{"compound": "Tl6TaNbS4Se4", "space_group": "Cmm2", "method": "LDA", "calculated band gap [eV]": 1.83}
{"compound": "orthorhombic Sn3Se2Te", "space_group": "Immm", "system": "(100)-oriented surface, 8.7 Å slab", "method": "PBE", "ionization potential [eV]": 4.35}
{"compound": "Ga3Al3As3Bi2Sb", "space_group": "Cm", "method": "PET-OMat-S (machine-learned potential)", "shear modulus (Hill average) [GPa]": 28.89, "Young's modulus (Hill average) [GPa]": 72.38, "Poisson's ratio (Hill average)": 0.253, "longitudinal speed of sound in a polycrystal [km/s]": 4.072, "transverse speed of sound in a polycrystal [km/s]": 2.343, "elastic Debye temperature [K]": 255.9}
{"compound": "monoclinic Al2B3N5", "space_group": "Cm", "system": "Zn(Al) defect (site 1 of 2), on 1 of 6 sublattice sites", "method": "SevenNet-l3i5+D3(BJ) (machine-learned potential)", "substitution energy [eV]": 3.02}
{"compound": "triclinic Ga4Al2As3P3", "space_group": "P1", "method": "PBEsol+D3", "mean electron effective mass [electron masses]": 0.19}
{"compound": "trigonal Ta2TiMoC2", "space_group": "P3m1", "system": "W(Ti) defect, on 1 of 4 sublattice sites", "method": "r2SCAN", "density of states within about 0.4 eV of the Fermi level [states/eV per atom]": 0.356}
{"compound": "MoSe2", "system": "nanosheet", "method": "PBE", "electron affinity [eV]": 3.71}
{"compound": "CaSi2", "system": "(11-20) film, about 8 Å thick, with Mg for the outermost Ca", "method": "PBEsol", "work function [eV]": 4.66}